DFT results

| Crystal | System | Method | Remark | O K-edge absorption onset at a cross section of 0.25 Mb [eV] | Spectral centroid E_c of the oxygen K-edge absorption in the range 528 to 548 eV [eV] | Energy position of peak 1 of 3 in the O K-edge X-ray absorption near-edge structure [eV] | O K-edge absorption peak energy (2nd of 3 peaks) [eV] | Photon energy at the 3rd of 3 O K-edge absorption maxima [eV] |
|---|---|---|---|---|---|---|---|---|
| a-InGaZnO₄ | O atom (neighbours Zn at 1.95 Å (which has 6 O), Ga at 1.95 Å (6 O), Zn at 2.00 Å (5 O), In at 2.17 Å (7 O)), undefected host, quenched structure no. 7, broadening width 1 eV, energies corrected to reproduce the experimental peak in ZnO | r2SCAN with a full core hole | such values missed their lab check; a learned potential made the glass | 532.24 | 539.12 | 534.2 | 539.4 | 546.2 |